1. otherwise hydrogen-saturated 2×1 silicon (001) surface, band of the twist of SiH2 bonded to two Si (one mode per cell) at the reacting site before the step Cl* + H* → HCl(g) (with one atom from each of two neighbouring top atoms that aren't dimerised (SiH-Cl and SiH-H); each site atom also has an outer H), in-plane cell area of 2.4 nm²: GGA-PBEsol (remark: not checked against measurements) infrared intensity (per cell, field normal to the surface) 0.0 km/mol
2. (0001) face of beta-Si3N4 carrying 6.0 NH2 sites and 6.0 NH sites per nm², band of the symmetric N-H stretch of NH2 bonded to Si (one mode per cell) at the reacting site after the step Mo(CO)6 → Mo(CO)5* + CO, in-plane cell area of 1.5 nm²: r2SCAN+rVV10 (remark: not checked against measurements; the product may have lower forms) infrared intensity (per cell, field normal to the surface) 0.7 km/mol